DFT results

Q: What does PET-MAD (a learned potential) give for C making the Si(0)-Si(+3)-O diffusion jump at the (111)-oriented Si/SiO₂ boundary subjected to -8.0% strain (structural model A, entry no. 55: 2.34 Å Si-Si bond, 143° Si-O-Si angle)?
A: The final-state energy relative to the initial state of the hop is 3.37 eV and the migration barrier Em is 4.18 eV.

Task: estimate the PET-MAD (a learned potential) result for N hopping along Si⁰-Si³⁺-CH2(for O) at a Si(110)/SiO2 interface, model A (entry 19: Si-Si 2.37 Å, Si-O-Si 139°).
Answer: final-state energy relative to the initial state of the hop 1.91 eV and migration barrier Em 2.48 eV